First-principles data

1. ordered Pd3AuMg1.5Cd0.5 in I4mm, no. 107: r²SCAN cell volume per atom 16.1 Å³/atom
2. SrCa5Se6 in C2/m, no. 12: GGA-PBEsol calculated direct band gap 2.605 eV
3. HfCoGe2 in P4/nmm, no. 129, +3% biaxial strain in the (110) plane: HSE (remark: doubtful: the k-mesh, or the interpolation on it, may be too coarse) N(E) within ~0.2 eV of EF 0.296 states/eV per atom
4. YScB4 in Pmmm, no. 47, 1 + 1 superlattice: GGA-PBEsol bulk resistivity at room temperature 12.3 μΩ-cm